First-principles data

With DFT (PBEsol), we obtain for tetragonal Pb2ScSbO6 (space group P4/mmm) (-1% [110] uniaxial strain) a lattice parameter along the a axis of 5.699 Å, a cell length c of 4.079 Å, a ρ of 8.490 g/cc, a ⟨dNN⟩ of 2.155 Å, a shortest Sc–X distance (X in the first shell) of 2.039 Å and a longest Sc bond length in the first coordination shell of 2.098 Å. With MACE-MPA-0 (machine-learned potential), we obtain for tetragonal NbLaSn2O6 (space group P4/mmm) a formation energy per atom of -1.93 eV atom⁻¹. With DFT (PBEsol), we obtain for monoclinic ordered W0.25Mo0.75 (space group C2/m) ((010) plane strained biaxially by -1%) a volume per atom of 15.3 Å^3/atom. Calculations on trigonal Sn3ZrS7Se (space group P3m1) with r²SCAN+rVV10 yield a calculated direct gap Eg,dir of 1.568 eV. Calculations on orthorhombic CdLi2SiO4 (space group C222_1) (+1.5% [001] uniaxial strain, lateral dimensions fixed) with DFT (PBE) yield a ⟨dNN⟩ of 1.807 Å, a shortest Cd–X distance (X in the first shell) of 2.176 Å and a longest Cd bond length in the first coordination shell of 2.240 Å. With PET-OMAD-S (machine-learned potential), we obtain for rhombohedral VNbC2 (space group R3m) a volume per atom of 12.5 Å^3/atom. Calculations on FeSe (space group P63/mmc) (spins alternating (0001) planes) with DFT (PBEsol) (remark: doubtful) yield a net magnetic moment μ of 0.00 μB/atom. Calculations on tetragonal SnZrPb2O6 (space group P4mm) with HSE06@PBE yield a calculated bandgap of 3.50 eV.